DFT results

formula & symmetry & system & method & remark & result \\
\hline
GaIn2ScN4 & Cm & -1.5% biaxial strain in the (001) plane, other dimensions held & DFT (PBEsol) & - & energy difference ΔE with respect to the unstrained lattice 7.071 meV/atom; average in-plane stress (σxx + σyy)/2 (tensile > 0) -5.289 GPa \\
Mg10TlIn & C2 & -3.6% biaxial strain in the (001) plane, other dimensions held & r2SCAN meta-GGA & doubtful & energy difference ΔE with respect to the unstrained lattice 19.62 meV/atom \\
Si3H & P-3m1 & -2% biaxial strain in the (0001) plane & DFT-LDA & - & energy difference ΔE with respect to the unstrained lattice 8.904 meV/atom; average in-plane stress (σxx + σyy)/2 (tensile > 0) -4.235 GPa \\
AlGa3P3Sb & P3m1 & +1.5% biaxial strain in the (10-10) plane & GFN1-xTB (tight binding) & - & energy difference ΔE with respect to the unstrained lattice 4.067 meV/atom; average in-plane stress (σxx + σyy)/2 (tensile > 0) 1.887 GPa \\
Cd2Hg2SeSTe2 & Pmm2 & -0.5% biaxial strain in the (001) plane & Stillinger-Weber (force field) & - & energy difference ΔE with respect to the unstrained lattice 0.291 meV/atom; average in-plane stress (σxx + σyy)/2 (tensile > 0) -0.313 GPa \\
HgSnTeSe & - & nanosheet, -0.75% uniaxial strain in its plane, at right angles to a shortest lattice vector & DFT (PBE) & - & energy difference ΔE with respect to the unstrained lattice 0.397 meV/atom; uniaxial stress (tension positive) -0.306 N/m \\
copper cobalt tin sulfide & Fmm2 & +2% uniaxial strain along [001] & SevenNet-0 (machine-learned potential) & - & energy difference ΔE with respect to the unstrained lattice 0.845 meV/atom; axial stress under uniaxial loading (tensile positive) 0.705 GPa \\
Bi5SbS9 & - & sheet, +3% biaxial strain in its plane & DFT (PBE) & - & energy difference ΔE with respect to the unstrained lattice 12.39 meV/atom; average in-plane stress (tensile positive) 2.296 N/m \\